DFT results

We ran r2SCAN on Y2Sc3In3N8 [C2/m, monoclinic] and found that its length of lattice vector a is 10.37 angstrom, its b is 4.682 angstrom and its c-axis lattice parameter is 9.384 angstrom.
When Ti4InGeC2 [P-6m2] is calculated with SevenNet-0 (machine-learned potential), the GH is 58.74 GPa, the polycrystalline Young's modulus (Hill) is 154.0 GPa, the c11 is 218.6 GPa, the c12 is 104.4 GPa, the c13 is 92.29 GPa and the c33 is 205.8 GPa.
We ran HSEsol on the (1 1 0) surface plane of ZrTa2Nb3 [P4/mmm, tetragonal] (4.7 Å film) (remark: doubtful: it includes the strain energy of another functional's geometry) and found that its surface energy γ is 2.30 J m-2.
When the (1 0 0) surface plane of LiCaAs [P4/nmm, tetragonal] (10.5 Å film) is calculated with PBEsol, the computed bandgap energy is 0.82 eV.